Relaxed structures from a DFT study of CCO adsorbed on Mo(321) precovered with 18.9 O per nm²

They can include metastable forms and reference structures, such as a clean host or a free molecule. Learned potentials proposed many of the starting structures, and made any amorphous part.

A slab (C2Mo66O22), relaxed in rev-vdW-DF2 with the first 30 atoms held:
90
Lattice="9.9571 0 0 -1.9914 11.1768 0 0 0 27.5" pbc="T T F"
Mo 0 0 6
Mo 7.966 1.863 6
Mo 5.974 3.726 6
Mo 3.983 5.588 6
Mo 1.991 7.451 6
Mo 0 9.314 6
Mo 2.987 0.532 6.841
Mo 0.996 2.395 6.841
Mo 8.961 4.258 6.841
Mo 6.97 6.121 6.841
Mo 4.978 7.983 6.841
Mo 2.987 9.846 6.841
Mo 5.974 1.065 7.683
Mo 3.983 2.927 7.683
Mo 1.991 4.79 7.683
Mo 0 6.653 7.683
Mo 7.966 8.516 7.683
Mo 5.974 10.379 7.683
Mo 8.961 1.597 8.525
Mo 6.97 3.46 8.525
Mo 4.978 5.322 8.525
Mo 2.987 7.185 8.525
Mo 0.996 9.048 8.525
Mo -0.996 10.911 8.525
Mo 3.983 0.266 9.366
Mo 1.991 2.129 9.366
Mo 0 3.992 9.366
Mo 7.966 5.854 9.366
Mo 5.974 7.717 9.366
Mo 3.983 9.58 9.366
Mo 6.99 0.781 10.229
Mo 4.975 2.659 10.178
Mo 2.97 4.519 10.16
Mo 0.978 6.426 10.197
Mo -0.99 8.244 10.233
Mo 6.98 10.106 10.238
Mo 5.959 5 11
Mo 3.97 6.909 11.022
Mo -0.01 1.353 11.098
Mo 7.971 3.2 11.062
Mo 1.995 8.796 11.074
Mo 0.001 10.631 11.099
Mo 6.936 7.32 11.823
Mo 4.996 0.036 11.886
Mo 3.005 1.927 11.922
Mo 1.001 3.765 11.913
Mo -0.957 5.551 11.861
Mo 4.916 9.23 11.922
Mo 3.985 4.277 12.727
Mo 2.046 6.197 12.705
Mo 7.683 9.671 12.702
Mo 8.09 0.636 12.794
Mo 6.017 2.385 12.771
Mo 0.084 8.193 12.96
O -0.569 10.478 13.223
O 8.037 6.482 13.382
O 6.218 8.381 13.419
Mo 6.728 4.904 13.564
Mo 4.782 6.829 13.643
Mo 1.049 1.377 13.71
Mo 8.953 3.19 13.663
Mo 2.909 8.783 13.733
Mo 1.305 10.807 13.736
O 4.612 10.196 13.757
O 5.27 3.623 14.238
O 3.303 5.516 14.204
O 1.555 7.413 14.242
O 7.26 1.73 14.33
O 6.972 10.635 14.416
Mo -0.124 5.994 14.542
Mo 1.745 4.007 14.568
Mo 3.701 2.224 14.711
Mo 5.65 0.555 14.898
O 8.287 4.714 15.044
O 0.358 2.637 15.065
O 6.012 6.052 15.079
O 4.303 8.171 15.139
O 2.381 0.789 15.151
C -0.75 7.908 15.235
O 2.462 10.148 15.2
Mo 5.711 9.518 15.432
O 0.956 5.281 15.868
O 2.939 3.401 15.985
Mo 7.66 6.613 16.011
O 4.956 1.603 16.191
C -0.213 8.659 16.19
O 6.759 8.36 16.321
O 5.02 10.72 16.472
O 0.217 9.343 17.027
O 8.012 6.184 17.584

A slab (C2Mo66O22), relaxed in rev-vdW-DF2 with the first 30 atoms held:
90
Lattice="9.9571 0 0 -1.9914 11.1768 0 0 0 27.5" pbc="T T F"
Mo 0 0 6
Mo 7.966 1.863 6
Mo 5.974 3.726 6
Mo 3.983 5.588 6
Mo 1.991 7.451 6
Mo 0 9.314 6
Mo 2.987 0.532 6.841
Mo 0.996 2.395 6.841
Mo 8.961 4.258 6.841
Mo 6.97 6.121 6.841
Mo 4.978 7.983 6.841
Mo 2.987 9.846 6.841
Mo 5.974 1.065 7.683
Mo 3.983 2.927 7.683
Mo 1.991 4.79 7.683
Mo 0 6.653 7.683
Mo 7.966 8.516 7.683
Mo 5.974 10.379 7.683
Mo 8.961 1.597 8.525
Mo 6.97 3.46 8.525
Mo 4.978 5.322 8.525
Mo 2.987 7.185 8.525
Mo 0.996 9.048 8.525
Mo -0.996 10.911 8.525
Mo 3.983 0.266 9.366
Mo 1.991 2.129 9.366
Mo 0 3.992 9.366
Mo 7.966 5.854 9.366
Mo 5.974 7.717 9.366
Mo 3.983 9.58 9.366
Mo 6.951 0.787 10.191
Mo 4.965 2.646 10.199
Mo 2.982 4.502 10.213
Mo 0.989 6.377 10.203
Mo -1.005 8.245 10.182
Mo 6.948 10.129 10.187
Mo -0.003 1.339 11.045
Mo 7.971 3.216 11.043
Mo -0.025 10.638 11.021
Mo 5.96 5.07 11.058
Mo 3.976 6.939 11.056
Mo 1.987 8.795 11.078
Mo -0.989 5.614 11.916
Mo 6.953 7.477 11.893
Mo 4.964 9.301 11.945
Mo 2.994 11.166 11.934
Mo 2.998 1.814 11.951
Mo 1.007 3.754 12.017
Mo 8.062 0.593 12.74
Mo 6.102 2.481 12.681
Mo 4.037 4.293 12.747
Mo 2.078 6.136 12.717
Mo 0.017 7.958 12.773
Mo 7.945 9.835 12.785
O 2.127 2.841 13.504
O 4.065 0.952 13.578
Mo 0.79 1.235 13.626
Mo 8.853 3.14 13.613
Mo 6.914 4.96 13.64
Mo 4.916 6.912 13.615
O 3.988 10.261 13.607
Mo 0.715 10.501 13.584
Mo 2.693 8.679 13.725
O 5.399 3.67 14.128
O 3.425 5.543 14.142
O 7.347 1.838 14.335
O 1.299 7.229 14.26
O 7.289 11.054 14.273
C -0.744 9.132 14.379
Mo -0.178 5.633 14.498
Mo 7.718 7.428 14.489
Mo 5.838 9.388 14.676
O 8.3 4.366 15.045
O 6.216 6.176 15.038
O 4.252 8.186 15.02
O 1.996 0.543 15.093
O 1.956 10.006 15.138
Mo 6.411 0.441 15.224
O 0.076 2.346 15.179
Mo 3.969 0.827 15.686
C -0.585 9.276 15.707
O 1.233 4.816 15.803
O -0.994 6.715 15.824
O 6.954 8.585 15.904
O 3.322 2.623 16.054
Mo 1.523 3.097 16.166
O 5.253 10.41 16.308
O -0.396 9.425 16.835
O 5.304 0.72 16.886
O 1.122 2.882 17.788

A slab (C2Mo66O22), relaxed in rev-vdW-DF2 with the first 30 atoms held:
90
Lattice="9.9571 0 0 -1.9914 11.1768 0 0 0 27.5" pbc="T T F"
Mo 0 0 6
Mo 7.966 1.863 6
Mo 5.974 3.726 6
Mo 3.983 5.588 6
Mo 1.991 7.451 6
Mo 0 9.314 6
Mo 2.987 0.532 6.841
Mo 0.996 2.395 6.841
Mo 8.961 4.258 6.841
Mo 6.97 6.121 6.841
Mo 4.978 7.983 6.841
Mo 2.987 9.846 6.841
Mo 5.974 1.065 7.683
Mo 3.983 2.927 7.683
Mo 1.991 4.79 7.683
Mo 0 6.653 7.683
Mo 7.966 8.516 7.683
Mo 5.974 10.379 7.683
Mo 8.961 1.597 8.525
Mo 6.97 3.46 8.525
Mo 4.978 5.322 8.525
Mo 2.987 7.185 8.525
Mo 0.996 9.048 8.525
Mo -0.996 10.911 8.525
Mo 3.983 0.266 9.366
Mo 1.991 2.129 9.366
Mo 0 3.992 9.366
Mo 7.966 5.854 9.366
Mo 5.974 7.717 9.366
Mo 3.983 9.58 9.366
Mo 6.966 0.809 10.212
Mo 4.98 2.648 10.195
Mo 2.976 4.506 10.17
Mo 0.97 6.395 10.175
Mo -1.026 8.25 10.225
Mo 7.005 10.13 10.181
Mo 3.942 6.833 11.017
Mo 0.027 1.386 11.071
Mo 7.963 3.203 11.065
Mo 5.979 5.036 11.065
Mo 1.935 8.772 11.059
Mo 0.038 10.67 11.057
Mo 4.762 9.06 11.783
Mo 3.011 1.893 11.907
Mo 1 3.768 11.91
Mo -0.976 5.541 11.881
Mo 4.998 0.006 11.99
Mo 6.905 7.337 11.998
O 6.51 9.913 12.183
Mo 1.994 6.119 12.748
Mo 8.143 0.642 12.787
Mo 6.005 2.389 12.762
Mo 3.962 4.259 12.752
Mo 0.139 8.082 12.754
Mo -1.633 9.994 12.896
O 8.08 6.422 13.481
O 4.303 10.197 13.457
Mo 1.024 1.359 13.661
Mo 8.975 3.207 13.65
Mo 6.716 4.876 13.66
Mo 4.771 6.827 13.722
Mo 2.824 8.683 13.7
Mo 1.028 10.709 13.709
O 6.465 8.098 14.02
O 3.271 5.492 14.242
O 7.145 1.564 14.262
O 5.24 3.571 14.258
O 1.354 7.328 14.27
O -0.43 9.328 14.268
O 7.013 10.706 14.501
Mo 1.71 3.947 14.643
Mo -0.143 5.839 14.573
Mo 3.658 2.161 14.658
Mo 5.482 0.413 14.898
O 8.292 4.5 14.999
O 2.29 0.774 15.128
O 0.323 2.588 15.084
O 4.246 8.205 15.121
O 2.292 10.031 15.148
O 5.926 5.927 15.283
Mo 5.784 9.554 15.409
Mo 7.145 7.304 15.748
O -1.052 7.169 15.921
O 2.935 3.336 15.993
O 0.928 5.157 15.953
O 4.896 1.542 16.166
O 4.698 10.687 16.316
C 6.526 8.691 17.066
C 6.439 9.016 18.346
O 6.357 9.337 19.456

A slab (C2Mo66O22), relaxed in rev-vdW-DF2 with the first 30 atoms held:
90
Lattice="9.9571 0 0 -1.9914 11.1768 0 0 0 27.5" pbc="T T F"
Mo 0 0 6
Mo 7.966 1.863 6
Mo 5.974 3.726 6
Mo 3.983 5.588 6
Mo 1.991 7.451 6
Mo 0 9.314 6
Mo 2.987 0.532 6.841
Mo 0.996 2.395 6.841
Mo 8.961 4.258 6.841
Mo 6.97 6.121 6.841
Mo 4.978 7.983 6.841
Mo 2.987 9.846 6.841
Mo 5.974 1.065 7.683
Mo 3.983 2.927 7.683
Mo 1.991 4.79 7.683
Mo 0 6.653 7.683
Mo 7.966 8.516 7.683
Mo 5.974 10.379 7.683
Mo 8.961 1.597 8.525
Mo 6.97 3.46 8.525
Mo 4.978 5.322 8.525
Mo 2.987 7.185 8.525
Mo 0.996 9.048 8.525
Mo -0.996 10.911 8.525
Mo 3.983 0.266 9.366
Mo 1.991 2.129 9.366
Mo 0 3.992 9.366
Mo 7.966 5.854 9.366
Mo 5.974 7.717 9.366
Mo 3.983 9.58 9.366
Mo 6.962 0.778 10.204
Mo 4.979 2.637 10.206
Mo 2.984 4.513 10.191
Mo 0.979 6.39 10.178
Mo -1.022 8.27 10.196
Mo 6.948 10.102 10.206
Mo 0.007 1.351 11.05
Mo 1.961 8.78 11.022
Mo 7.956 3.21 11.056
Mo 5.972 5.074 11.054
Mo 3.977 6.931 11.067
Mo -0.011 10.656 11.056
Mo 1.006 3.754 11.902
Mo 8.941 5.619 11.896
Mo 3.009 11.114 11.934
Mo 3.009 1.901 12.005
Mo 6.947 7.439 11.957
Mo 4.984 9.293 11.957
Mo 8.11 0.633 12.697
Mo 4.067 4.284 12.703
Mo 1.985 6.1 12.71
Mo 6.018 2.407 12.751
Mo -0.046 7.973 12.79
Mo 8.063 9.928 12.801
O 4.205 1.033 13.466
Mo 0.911 1.3 13.621
Mo 8.927 3.12 13.636
Mo 6.905 5.027 13.605
O 5.964 8.385 13.632
Mo 2.642 8.585 13.617
O 3.993 10.179 13.57
Mo 0.836 10.595 13.62
Mo 4.661 6.815 13.722
O 7.404 1.836 14.132
O 5.41 3.68 14.132
O 3.263 5.391 14.225
O 1.232 7.221 14.233
O 9.327 0.034 14.361
C -0.682 9.19 14.433
Mo 1.83 3.807 14.476
Mo -0.208 5.598 14.512
Mo 7.776 7.452 14.687
O 0.367 2.542 15.049
O 8.26 4.343 15.033
O 6.175 6.246 15.015
O 1.998 9.818 15.09
O 2.147 0.579 15.18
O 3.897 8.115 15.154
Mo 6.419 9.751 15.23
C -0.419 9.274 15.742
Mo 3.96 10.119 15.67
O 3.275 3.054 15.803
O 1.051 4.938 15.808
O -1.013 6.708 15.913
O 5.297 0.749 16.041
Mo 3.545 1.344 16.206
O 7.045 8.421 16.307
O -0.157 9.359 16.867
O 5.299 10.09 16.868
O 3.137 1.158 17.831

A slab (Mo66O21), relaxed in rev-vdW-DF2 with the first 30 atoms held:
87
Lattice="9.9571 0 0 -1.9914 11.1768 0 0 0 27.5" pbc="T T F"
Mo 0 0 6
Mo 7.966 1.863 6
Mo 5.974 3.726 6
Mo 3.983 5.588 6
Mo 1.991 7.451 6
Mo 0 9.314 6
Mo 2.987 0.532 6.841
Mo 0.996 2.395 6.841
Mo 8.961 4.258 6.841
Mo 6.97 6.121 6.841
Mo 4.978 7.983 6.841
Mo 2.987 9.846 6.841
Mo 5.974 1.065 7.683
Mo 3.983 2.927 7.683
Mo 1.991 4.79 7.683
Mo 0 6.653 7.683
Mo 7.966 8.516 7.683
Mo 5.974 10.379 7.683
Mo 8.961 1.597 8.525
Mo 6.97 3.46 8.525
Mo 4.978 5.322 8.525
Mo 2.987 7.185 8.525
Mo 0.996 9.048 8.525
Mo -0.996 10.911 8.525
Mo 3.983 0.266 9.366
Mo 1.991 2.129 9.366
Mo 0 3.992 9.366
Mo 7.966 5.854 9.366
Mo 5.974 7.717 9.366
Mo 3.983 9.58 9.366
Mo 6.969 0.772 10.234
Mo 4.971 2.651 10.184
Mo 2.975 4.527 10.174
Mo 0.985 6.399 10.178
Mo -1.013 8.253 10.198
Mo 6.967 10.11 10.215
Mo 5.96 5.04 11.038
Mo 3.969 6.913 11.045
Mo -0.024 1.344 11.08
Mo 7.954 3.198 11.072
Mo 2 8.802 11.07
Mo -0.007 10.664 11.05
Mo 4.936 0.011 11.909
Mo 2.968 1.886 11.911
Mo 0.975 3.753 11.913
Mo -0.987 5.553 11.893
Mo 6.992 7.394 11.886
Mo 5.003 9.229 11.937
Mo 3.952 4.256 12.743
Mo 2.007 6.149 12.727
Mo 0.135 8.109 12.705
Mo 8.107 9.929 12.746
Mo 8.089 0.585 12.773
Mo 5.974 2.341 12.766
O 8.016 6.489 13.485
O 6.113 8.304 13.477
Mo 6.678 4.889 13.594
Mo 0.982 1.368 13.659
Mo 8.857 3.209 13.697
Mo 4.724 6.798 13.685
Mo 2.845 8.711 13.736
Mo 0.957 10.648 13.697
O 4.537 10.126 13.755
O 5.232 3.565 14.231
O -0.554 9.307 14.174
O 7.174 1.628 14.299
O 3.228 5.459 14.251
O 1.321 7.377 14.258
O 6.999 10.672 14.351
Mo 3.647 2.11 14.641
Mo 1.674 3.948 14.598
Mo -0.189 5.886 14.568
Mo 5.493 0.396 14.838
O 2.266 0.75 15.109
O 0.267 2.603 15.076
O 8.21 4.63 15.104
O 5.941 5.959 15.132
O 4.256 8.112 15.16
O 2.273 10.041 15.173
Mo 5.791 9.434 15.348
O 2.913 3.319 15.924
O 0.867 5.187 15.913
O 4.905 1.514 16.124
Mo 7.574 6.437 16.135
O 6.967 8.245 16.156
O 5.015 10.562 16.396
O 7.814 6.005 17.727
